Simulation summary

formula	space group	system	functional	remark	WF [eV]
Au$_{4}$Ag$_{5}$In(100) slab	C2/m	d$_{slab}$ = 14.5 Å	r2SCAN meta-GGA	doubtful: the k-mesh, or the interpolation on it, may be too coarse	4.43
Ru$_{3}$Rh(100) slab	Imm2	d$_{slab}$ = 6.7 Å	r2SCAN+SOC	-	4.49